Simulation summary

At the r²SCAN level, ZrRh2Zn (space group Fm-3m) shows a unscreened plasma energy of free electrons of 3.13 eV, a lowest plasmon of 14.17 eV, a plasmonic quality −ε1/ε2 at 633 nm of 0.31, a sunlight absorbed by an opaque piece of 43 %, a daylight through a 10 nm film of 38 % and a mean interband ε2 from 800 to 2500 nm of 46.